Simulation summary

bare monoclinic HfO2(-111), one impact of a neutral 5 eV O atom, incident along the normal, on a line that passes 0.80 Å from O 1.2 Å below the top and 1.59 Å from Hf 1.2 Å below the top, slab at 0 K, depths below the host's highest atom, negative above it by r2SCAN molecular dynamics (remark: the total energy wasn't well conserved; one trajectory, not a mean) → slab kinetic energy at 1.2 fs 0.00 eV, slab kinetic energy at 9.2 fs 0.00 eV, slab kinetic energy at 17.1 fs 0.01 eV, slab kinetic energy at 24.8 fs 0.03 eV, slab kinetic energy at 32.8 fs 0.15 eV, slab kinetic energy at 40.7 fs 1.33 eV
bare W(100), one impact of a neutral 15 eV He atom, incident along the normal, on a line that passes 1.45 Å from W at the top and 1.35 Å from W 1.5 Å below the top, slab at 0 K, depths below the host's highest atom, negative above it by r2SCAN molecular dynamics (remark: one trajectory, not a mean) → slab kinetic energy at 16.2 fs 0.08 eV, slab kinetic energy at 19.6 fs 0.19 eV, slab kinetic energy at 27.5 fs 0.68 eV, slab kinetic energy at 45.3 fs 2.35 eV, slab kinetic energy at 85.5 fs 2.63 eV, slab kinetic energy at 164.5 fs 2.66 eV
F-terminated Si(100)-(2×1) (one F per dimer atom), one impact of a neutral 15 eV Ar atom, incident along the normal, aimed at a point 0.1 Å from the highest Si atom, on a line that passes 0.59 Å from F 1.5 Å above the top and 0.10 Å from Si at the top, slab at 0 K, depths below the host's highest atom, negative above it by r2SCAN molecular dynamics (remark: one trajectory, not a mean) → slab kinetic energy at 1.3 fs 0.00 eV, slab kinetic energy at 8.9 fs 0.00 eV, slab kinetic energy at 16.7 fs 0.09 eV, slab kinetic energy at 23.7 fs 2.00 eV, slab kinetic energy at 25.8 fs 3.49 eV, slab kinetic energy at 40.1 fs 9.66 eV
clean Pt(111), one impact of a neutral 14.3 eV Xe atom, target at 0 K, bombarded at 45° to the normal, line of incidence 1.69 and 0.41 Å from two Pt atoms in the top surface plane, depth zero at the highest host atom, negative on the vacuum side by r2SCAN molecular dynamics (remark: one trajectory, not a mean) → slab kinetic energy at 77.5 fs 0.72 eV, slab kinetic energy at 91.4 fs 2.11 eV, slab kinetic energy at 128.8 fs 3.19 eV, slab kinetic energy at 165.8 fs 2.38 eV, slab kinetic energy at 202.2 fs 2.10 eV, slab kinetic energy at 238.6 fs 1.97 eV
a-SiO2 (free OH areal density 1.4 nm⁻²), one impact of a neutral 50 eV Ar atom, incident at 75° from the normal, on a line that passes 1.57 Å from O 0.6 Å below the top and 1.87 Å from O 0.4 Å below the top, slab at 0 K, depths below the host's highest atom, negative above it by r2SCAN molecular dynamics (remark: one trajectory, not a mean; a learned potential made the glass) → slab kinetic energy at 0.8 fs 0.00 eV, slab kinetic energy at 5 fs 0.00 eV, slab kinetic energy at 9.2 fs 0.00 eV, slab kinetic energy at 13.4 fs 0.01 eV, slab kinetic energy at 17.6 fs 0.06 eV, slab kinetic energy at 21.9 fs 0.71 eV
graphite(0001), one impact of a neutral 14 eV Ar atom, incident at 60° from the normal, on a line that passes 1.38 Å from C at the top and 1.31 Å from C at the top, slab at 0 K, depths below the host's highest atom, negative above it by r2SCAN molecular dynamics (remark: one trajectory, not a mean) → slab kinetic energy at 43.9 fs 0.98 eV, slab kinetic energy at 51.4 fs 1.55 eV, slab kinetic energy at 70.5 fs 1.98 eV, slab kinetic energy at 89.8 fs 1.89 eV, slab kinetic energy at 118.5 fs 1.63 eV, slab kinetic energy at 137.7 fs 2.05 eV